{"formula": "GeSi5", "sg": "P3m1, trigonal", "case": "+1.5% biaxial strain in the (0001) plane", "xc": "GFN1-xTB (tight binding)", "strain energy per atom [meV/atom]": 5.265, "mean biaxial stress (tension positive) [GPa]": 2.450}
{"formula": "SnSSe", "sg": "P3m1, trigonal", "case": "+1.6% biaxial strain in the (0001) plane", "xc": "SevenNet-0+D3(BJ) (machine-learned potential)", "strain energy per atom [meV/atom]": 3.948, "mean biaxial stress (tension positive) [GPa]": 1.649}
{"formula": "Pb5SSe2Te2", "sg": "R3m", "case": "+2.4% biaxial strain in the (0001) plane, other dimensions held", "xc": "GFN1-xTB (tight binding)", "strain energy per atom [meV/atom]": 18.14, "mean biaxial stress (tension positive) [GPa]": 4.225}
{"formula": "Mg2Zn3O5", "sg": "Cm", "case": "-1% biaxial strain in the (001) plane", "xc": "SevenNet-0 (machine-learned potential)", "strain energy per atom [meV/atom]": 1.081, "mean biaxial stress (tension positive) [GPa]": -1.408}
{"formula": "cadmium iodide CdI2", "case": "2D slab, +0.8% biaxial strain in its plane", "xc": "PBE+D3", "strain energy per atom [meV/atom]": 0.775, "mean normal membrane stress (tension positive) [N/m]": 0.298}
{"formula": "ordered Ta1.5Nb1.5VN4", "sg": "P3m1, trigonal", "case": "-0.8% biaxial strain in the (0001) plane", "xc": "MACE-MPA-0 (machine-learned potential)", "strain energy per atom [meV/atom]": 2.836, "mean biaxial stress (tension positive) [GPa]": -5.492}
{"formula": "Ge3Si3N8", "sg": "R3", "case": "-0.75% uniaxial strain along [0001]", "xc": "PET-OMAD-S (machine-learned potential)", "strain energy per atom [meV/atom]": 0.732, "applied uniaxial stress (σ > 0 for tension) [GPa]": -3.102}
{"formula": "YScSi2O7", "sg": "C2, monoclinic", "case": "-0.75% biaxial strain in the (001) plane", "xc": "PET-OMat-S (machine-learned potential)", "strain energy per atom [meV/atom]": 0.947, "mean biaxial stress (tension positive) [GPa]": -1.593}
{"formula": "Pb3Sn2S2Se3", "sg": "R-3m, rhombohedral", "case": "+3% biaxial strain in the (10-10) plane", "xc": "PET-MAD-S 1.6 (machine-learned potential)", "strain energy per atom [meV/atom]": 11.20, "mean biaxial stress (tension positive) [GPa]": 2.156}
{"formula": "ordered Ba0.5Sr0.5O", "sg": "R-3m, rhombohedral", "case": "+0.75% shear strain between [0001] and [11-20]", "xc": "PET-MAD-S 1.6 (machine-learned potential)", "strain energy per atom [meV/atom]": 0.194, "τ_shear [GPa]": 0.409}
{"formula": "PdNi2 intermetallic", "sg": "Immm, orthorhombic", "case": "+2% biaxial strain in the (010) plane", "xc": "SevenNet-l3i5 (machine-learned potential)", "strain energy per atom [meV/atom]": 3.120, "mean biaxial stress (tension positive) [GPa]": 1.870}
{"formula": "tantalum tungsten nitride TaW2N3", "sg": "Amm2, orthorhombic", "case": "+1.5% biaxial strain in the (100) plane", "xc": "MACE-MPA-0 (machine-learned potential)", "strain energy per atom [meV/atom]": 10.60, "mean biaxial stress (tension positive) [GPa]": 10.40}
{"formula": "diopside (CaMgSi2O6)", "sg": "C2/c", "case": "+1.5% uniaxial strain along [010]", "xc": "PET-OMat-S (machine-learned potential)", "strain energy per atom [meV/atom]": 1.023, "applied uniaxial stress (σ > 0 for tension) [GPa]": 1.927}
{"formula": "ordered Zr0.8Ti0.2N", "sg": "C2/m, monoclinic", "case": "+1.5% biaxial strain in the (001) plane", "xc": "PET-OMat-S (machine-learned potential)", "strain energy per atom [meV/atom]": 7.367, "mean biaxial stress (tension positive) [GPa]": 6.576}
{"formula": "KO3Cl", "sg": "Pnma, orthorhombic", "case": "+6.75% shear strain between [001] and [100]", "xc": "SevenNet-0 (machine-learned potential)", "strain energy per atom [meV/atom]": 1.657, "τ_shear [GPa]": 0.404}
{"formula": "tetragonal perovskite BaTiO3", "case": "-2% biaxial strain in the (001) plane", "xc": "DFT-PBE", "strain energy per atom [meV/atom]": 7.341, "mean biaxial stress (tension positive) [GPa]": -4.107}